First-principles data

wurtzite carborundum, (10-10) surface, 8.0-Å-thick slab passivated with hydrogen by RPBE (remark: doubtful: it includes the strain energy of another functional's geometry) => excess energy per unit surface area vs. the bulk and free H2 molecules -0.028 J m-2
SnGe3 (R3m), (11-20) surface, 4.2-Å-thick slab passivated with hydrogen by SevenNet-0 (machine-learned potential) => excess energy per unit surface area vs. the bulk and free H2 molecules 0.099 J m-2
SiGe (P3m1), (11-20) surface, 6.0-Å-thick slab passivated with hydrogen by DFT (r2SCAN) => excess energy per unit surface area vs. the bulk and free H2 molecules 0.215 J m-2
GeSi3 (Cmcm), (001) surface, 7.8 Å film, hydrogen-capped by SevenNet-0 (machine-learned potential) => excess energy per unit surface area vs. the bulk and free H2 molecules 0.036 J m-2
Ge2Si3 (C2/m), (001) surface, 10.6-Å-thick slab passivated with hydrogen by SevenNet-0 (machine-learned potential) => excess energy per unit surface area vs. the bulk and free H2 molecules 0.378 J m-2
R8 germanium (R-3), (11-20) surface, 7.4-Å-thick slab passivated with hydrogen by PET-OMat-S (machine-learned potential) => excess energy per unit surface area vs. the bulk and free H2 molecules 0.365 J m-2
SiSn (Pmma), (001) surface, 18.3 Å film, hydrogen-capped by PBE+D3(BJ)+SOC (remark: doubtful: it includes the strain energy of another functional's geometry) => excess energy per unit surface area vs. the bulk and free H2 molecules 1.036 J m-2
Sn2GeSi (P3m1), (11-20) surface, 6.4-Å-thick slab passivated with hydrogen by SevenNet-l3i5 (machine-learned potential) => excess energy per unit surface area vs. the bulk and free H2 molecules 0.491 J m-2
SnGe (P-6m2), (0001) surface, 14.4-Å-thick slab passivated with hydrogen by PET-OMAD-S (machine-learned potential) => excess energy per unit surface area vs. the bulk and free H2 molecules 0.436 J m-2
diamond cubic Si (Fd-3m), (110) surface, 5.8 Å film, hydrogen-capped by DFT (PBE) => excess energy per unit surface area vs. the bulk and free H2 molecules 0.134 J m-2
SnSi2Ge3 (P3m1), (11-20) surface, 8.2-Å-thick slab passivated with hydrogen by DFT (LDA) (remark: doubtful: it includes the strain energy of another functional's geometry) => excess energy per unit surface area vs. the bulk and free H2 molecules 0.058 J m-2
diamond (carbon), (110) surface, 10.1-Å-thick slab passivated with hydrogen by PET-OMat-S (machine-learned potential) => excess energy per unit surface area vs. the bulk and free H2 molecules -0.991 J m-2
Si2GeSn (R3m), (11-20) surface, 6.1-Å-thick slab passivated with hydrogen by MACE-MPA-0 (machine-learned potential) => excess energy per unit surface area vs. the bulk and free H2 molecules 0.152 J m-2
SnSiGe2 (R3m), (11-20) surface, 4.1-Å-thick slab passivated with hydrogen by DFT (PBEsol) => excess energy per unit surface area vs. the bulk and free H2 molecules 0.274 J m-2
Sn2SiGe3 (Cm), (010) surface, 6.4-Å-thick slab passivated with hydrogen by DFT (PBE) => excess energy per unit surface area vs. the bulk and free H2 molecules 0.341 J m-2
α-elemental tin (Fd-3m), (110) surface, 11.7-Å-thick slab passivated with hydrogen by rVV10 (remark: doubtful: it includes the strain energy of another functional's geometry) => excess energy per unit surface area vs. the bulk and free H2 molecules 0.654 J m-2
Si3GeSn2 (Imm2), (100) surface, 6.1-Å-thick slab passivated with hydrogen by DFT (r2SCAN) => excess energy per unit surface area vs. the bulk and free H2 molecules 0.185 J m-2
SnSi2 (I41/amd), (101) surface, 12.0-Å-thick slab passivated with hydrogen by DFT (r2SCAN) => excess energy per unit surface area vs. the bulk and free H2 molecules 0.189 J m-2